With DFT (r2SCAN), we obtain for Ca3Cu4Si4 (space group #71) an optical dielectric constant (real part, 633 nm) of -3.8 and an absorptive part ε2 of the complex permittivity for 633 nm light of 9.1.

Calculations on Sc2GaAl2 (space group #127) with DFT (r2SCAN) yield an optical dielectric constant (real part, 633 nm) of -0.80 and an absorptive part ε2 of the complex permittivity for 633 nm light of 24.